First-principles data

mBEEF run on zirconium tantalum carbide ZrTaC [R3m, rhombohedral] (remark: doubtful: it includes the strain energy of another functional's geometry) finished: enthalpy of formation = -0.6 eV/atom
optB86b-vdW run on Pt2P3N [P21, monoclinic] (remark: doubtful: it includes the strain energy of another functional's geometry) finished: enthalpy of formation = -0.4 eV/atom
r²SCAN run on LiYTe2 [P4/mmm] finished: enthalpy of formation = -1.5 eV/atom
HSE06 run on InBNP [Pmc21] (remark: doubtful: it includes the strain energy of another functional's geometry) finished: enthalpy of formation = -0.1 eV/atom
r²SCAN+D3(BJ)-ATM run on Hg4ZnSeTe4 [R3m] finished: enthalpy of formation = -0.2 eV/atom
PET-OMAD-S (machine-learned potential) run on Zr-Au-Zn compound ZrAuZn2 [F-43m, cubic] finished: enthalpy of formation = -0.4 eV/atom
rev-vdW-DF2 run on titanium boride Ti2B [R3m, rhombohedral] (remark: doubtful: it includes the strain energy of another functional's geometry) finished: enthalpy of formation = -0.5 eV/atom
r²SCAN+D3(BJ) run on NaAlP2Se6 [C2, monoclinic] finished: enthalpy of formation = -0.6 eV/atom
rVV10 run on titanium tin platinum telluride TiSnPtTe6 [P3m1, trigonal] finished: enthalpy of formation = -0.3 eV/atom
LAK run on CdSiPAs [I212121, orthorhombic] (remark: doubtful: it includes the strain energy of another functional's geometry) finished: enthalpy of formation = -0.2 eV/atom
r²SCAN+rVV10 run on Ti-V-Ru compound TiV2Ru [Immm, orthorhombic] finished: enthalpy of formation = -0.4 eV/atom
r²SCAN run on RbKLiRhH6 [P3m1] finished: enthalpy of formation = -0.5 eV/atom
SOGGA run on BeAg2SnTe3Se [P1] finished: enthalpy of formation = -0.2 eV/atom
r²SCAN run on BeMgSi2As4 [I-42m, tetragonal] finished: enthalpy of formation = -0.3 eV/atom
GGA-PBEsol run on Ba3GaO [Pm-3m] finished: enthalpy of formation = -1.2 eV/atom
r²SCAN run on Zr2SbP [P63/mmc, hexagonal] finished: enthalpy of formation = -1.3 eV/atom
optPBE-vdW run on Cs2RbKCl4 [P2/m] finished: enthalpy of formation = -2.2 eV/atom
WC run on ZrPtO4 [I41md] (remark: doubtful: it includes the strain energy of another functional's geometry) finished: enthalpy of formation = -1.9 eV/atom
optPBE-vdW run on mercury zinc telluride HgZn5Te6 [C222, orthorhombic] finished: enthalpy of formation = -0.4 eV/atom
AM05 run on Al2S3 [Cc] finished: enthalpy of formation = -1.0 eV/atom [lab value: Al2S3 (P61): formation enthalpy = -172.9 kcal/mol (298 K, combustion microbomb calorimetry)]
SG4 run on Mo-Pb compound Mo3Pb [Pm-3n, cubic] finished: enthalpy of formation = 0.4 eV/atom
r²SCAN run on ThCr2Si2-type BaRh2As2 [I4/mmm, tetragonal] finished: enthalpy of formation = -0.9 eV/atom
MACE-MPA-0 (machine-learned potential) run on Mg3Cu3S4Te2 [P3m1] finished: enthalpy of formation = -0.5 eV/atom
PET-MAD-S 1.6 (machine-learned potential) run on Zr-Nb-Al-Ga compound Zr4Nb4Al3Ga [Amm2, orthorhombic] finished: enthalpy of formation = -0.4 eV/atom
GGA-PBEsol run on beryllium copper indium sulfide Be2CuInS4 [I-42m, tetragonal] finished: enthalpy of formation = -0.8 eV/atom
GGA-PBEsol run on NaN3 [I4/mcm] finished: enthalpy of formation = -0.1 eV/atom [lab value: NaN3 (R-3m): formation enthalpy = 21.25 kJ/mol (298 K)]
HSE06 run on calcium copper carbide CaCu2C2 [Fddd, orthorhombic] finished: enthalpy of formation = 0.9 eV/atom
HSE06 run on Pd-Au-Ag-In compound PdAuAgIn2 [P3m1, trigonal] finished: enthalpy of formation = -0.3 eV/atom
LDA run on sodium chloride NaCl [Cmcm, orthorhombic] (remark: doubtful: it includes the strain energy of another functional's geometry) finished: enthalpy of formation = -1.9 eV/atom [lab value: NaCl (Fm-3m): formation enthalpy = -411.15 kJ/mol (298.15 K)]
HSE06 run on V2SSeTe2 [R3m, rhombohedral] (remark: doubtful: it includes the strain energy of another functional's geometry) finished: enthalpy of formation = -0.7 eV/atom
GGA-PBEsol run on InGa5P3Bi3 [P3m1, trigonal] finished: enthalpy of formation = 0.0 eV/atom
r²SCAN run on lutetium aluminum tantalum oxide LuAlTa2O8 [Cmmm, orthorhombic] finished: enthalpy of formation = -3.3 eV/atom